With r²SCAN, we obtain for orthorhombic Y₂Se [No. 63] a majority-minus-minority spin polarisation of the current of 0.00 %, a lowest Drude plasma frequency in any crystal direction of 2.27 eV, a largest principal plasma frequency of 2.79 eV, a resistivity–mean free path product of 25.3 10⁻¹⁶ Ω m², a best-axis resistivity scaling figure of merit ρ0 × λ of 22.0 10⁻¹⁶ Ω m² and a (ρλ)_max (worst axis) of 32.9 10⁻¹⁶ Ω m².
With GGA-PBEsol, we obtain for PuNi3-type ThFe3 [R-3m] a mean spin polarization of the phonon-limited electrical conductivity of 54 %, a maximum spin polarization of the phonon-limited current over all directions of 76 %, an abs(mean current spin polarization), e–ph scattering only of 54 % and an electron-phonon resistivity at 300 K along the direction of highest conductivity of 70.00 micro-ohm cm.
With perturbation theory (r²SCAN), we obtain for orthorhombic CdCa₃O₄ [No. 59] an ion-clamped dielectric constant passed to AMSET of 3.5.
With r²SCAN+rVV10, we obtain for orthorhombic Bi₂Ca₃O [No. 63] a magnetic moment per atom of 0.00 Bohr magnetons per atom.
With GGA-PBEsol, we obtain for ScNbGe [P4/nmm] an E_form of -0.69 eV atom⁻¹.
Calculations on the (101) surface of In4As3S [I-42m] with r²SCAN+rVV10 yield a surface energy per unit area of 0.44 J/m^2.
With r²SCAN+U, we obtain for orthorhombic gallium vanadate (GaVO₄) [No. 63] a theoretical direct band gap of 3.64 eV.
Calculations on the (100) surface of monoclinic RhSbAs [No. 14] with r²SCAN yield a surface energy per unit area of 1.07 J/m^2.